DFT results

Ni₅Pt₃ (space group P3m1) by r²SCAN -> mass density 14.40 g/cc, energy relative to competing phases 48 meV/atom, cohesive energy Ec 5.10 eV/atom, N(EF) 0.85 per eV per atom
Cu5CdSi8O20(OH)4 (space group P1) by r²SCAN+U+rVV10 -> volume per atom 10.9 Å³/atom
MgTi₂N₃ (space group Immm) by r²SCAN -> shear modulus of elasticity 196 GPa, elastic modulus (E) 466 GPa
Na₂La₂Cu(BO₃)₃ (space group Amm2) by r²SCAN -> magnetic moment per atom 0.00 μB/atom